Simulation summary

With DFT (LDA), we obtain for LiCaIrH6 (F-43m) (remark: without LO-TO splitting) a highest phonon wavenumber at q = 0 (without LO–TO splitting) of 2068 1/cm.

Calculations on NaIrTe2 (P-3m1) with SevenNet-0 (machine-learned potential) yield a lowest Γ-point phonon frequency excluding acoustic modes (imaginary reported as negative) of 84.92 1/cm.

With DFT-PBEsol, we obtain for hexagonal BaPdGa (P-6m2, no. 187) a calculated energy band gap of 0.0 eV.

Calculations on MgZn2SSe2 (I-4m2) with DFT-PBEsol yield a harmonic average of the effective mass of holes over crystal directions of 0.348 m_0, a Hill-averaged shear modulus GH of 23.35 GPa, a Young's modulus E in the Hill approximation of 62.31 GPa, a stiffness matrix element C11 of 103.1 GPa and a stiffness matrix element C12 of 30.86 GPa.

With DFT-r2SCAN, we obtain for tetragonal SrRhSn (P4/nmm, no. 129) (+3% uniaxial deformation along [110], cell otherwise fixed) an avg. NN distance rNN of 2.886 Å, a shortest Sr nearest-neighbour distance of 3.277 Å and a maximum distance from Sr to its first-shell neighbors of 3.444 Å.

With DFT-r2SCAN, we obtain for orthorhombic ordered Ge0.8Sn0.2S0.6Se0.4 (Imm2, no. 44) (remark: doubtful: it relaxed to a cell whose proportions differ from the given one's by over 8%) a lowest Γ-point phonon frequency excluding acoustic modes (imaginary reported as negative) of -103.4 1/cm.

With PET-OMat-S (machine-learned potential), we obtain for tetragonal WVSi4 (P4/nmm, no. 129) a volume per atom of 13 Å³/atom.

Calculations on NiSnF6 (R-3) (-3% uniaxial strain along [0001], other dimensions held) with DFT-HSE06 yield a maximum atom-resolved spin moment of 1.814 Bohr magnetons, a ΔE vs. the undeformed cell of 3.111 meV/atom and a σ (uniaxial, tension positive) of -2.373 GPa.

Calculations on Ti4RuPd (P4/mmm) (-3% biaxial strain in the (001) plane) with DFT-HSE06 (remark: without LO-TO splitting) yield a highest phonon wavenumber at q = 0 (without LO–TO splitting) of 349 1/cm.

With DFT-PBEsol, we obtain for monoclinic SrPb5Te6 (C2/m, no. 12) (+1.5% equibiaxial strain in (010)) (remark: doubtful) an ε∞ (isotropic average) of 20.51 and a static refractive index n(0) averaged over directions of 4.529.

Calculations on rhombohedral ordered SnSe0.75Te0.25 (R-3m, no. 166) with GAM yield a volume per atom of 32 Å³/atom.

Calculations on HfZr3Nb2N6 (P-6m2) with r²SCAN+SOC yield a volume per atom of 11 Å³/atom.